When In_Si close to the Si₄O₅N₂–Si(001) interface (depth in Si = 3.4 Å, relative to interface 1) is calculated with hybrid DFT (HSE06) (remark: one site in one model; shallow levels aren't counted), the stable charge state q for E_F = E_V (Si) is 0.00 e and the defect charge state with the Fermi level at the Si conduction band edge is -1 e.

We ran hybrid DFT (HSE06) on V_O near an interface of ZrO₂/SiO₂/Si(001) (a-SiO₂, 2.7 Å from interface 3, the 2nd SiO₂/ZrO₂ interface, 1 Si + 1 Zr nearest neighbours) (remark: one site in one model; shallow levels aren't counted; includes a wider rearrangement of the stack) and found that its stable charge state q for E_F = E_V (Si) is 2 e and its defect charge state with the Fermi level at the Si conduction band edge is 0.00 e.